Calculated properties

We ran optB88-vdW//r2SCAN+rVV10 on the reaction O-H* + MoOCl4 → O-MoOCl3* + HCl at a full inhibitor layer of bis(dimethylamino)dimethylsilane (bound by SiMe2(NMe2)2 + H* → SiC4H12N* + C2H7N; 2.1 per nm²) on a-SiO₂ slab with 4.1 surface OH per nm² (lateral cell area: 1.45 nm²) (remark: not checked against measurements; one patch of a glass that a learned potential made; the slab has a lower form) and found that its apparent activation energy relative to the separated reactants is 0.32 eV, its E_TS(inhibited) − E_TS(uninhibited), each at its best site is 0.74 eV, its reaction energy from the separated reactants to the adsorbed products is 0.13 eV and its reaction energy from the separated reactants to the separated products is -0.01 eV.